Simulation summary

compound & symmetry & theory & average volume per atom [Å³ per atom] \\
\hline
monoclinic BiFeO$_2$(O$_2$) & P2/c, No. 13 & r2SCAN+U & 14.1 \\